According to ωB97M-V//r²SCAN+rVV10 with a CCSD(T) cluster correction, the reaction N-H* + InMe3 → N-InMe2* + CH4 (first ligand exchange) on Si(100)-(2×1) with each dimer carrying NH2 on one atom and H on the other, NH2 always on the same side of the row (cell cross-section 1.18 nm² parallel to the surface) (remark: r2SCAN+rVV10 missed its lab check on barriers) has an energy barrier measured from the adsorbed state of 1.23 eV, a transition state energy with respect to the isolated reactants of 0.22 eV and a backward barrier from the adsorbed products of 1.89 eV. At the rev-vdW-DF2 on r²SCAN+rVV10 geometries level, the reaction Si-O + H2O → Si-OH + H-O of one molecule with one Si-O bond in densified SiO2 glass (typical-bond average, N = 3) (remark: barely checked against measurements; the glass is a bond-switching model; probably about 0.2 eV too low, to judge by coupled cluster on molecules; at some sites the attacked bond doesn't fully break; includes the molecule's move from another atom, where it may react more easily) shows a transition-state energy above the molecule's lowest state beside the bond of 1.59 eV.